Within PBEsol ΔSCF on r²SCAN+rVV10 geometries, a Si atom (bonded to 4 F, and to N of the surface) of intact adsorbed SiF4 on pristine β-Si3N4(0001) (coverage 0.67 × 10¹⁴ cm⁻²) (remark: not checked against measurements; the surface is metastable, as it has a lower form; partly dissociated, with a bond stretched by over 18%; at best metastable, as a reacted form is lower) is found to have a ΔBE(Si 2p3/2) vs. gas-phase SiF4 (reference Si bonded to 4 F) of -1.11 eV.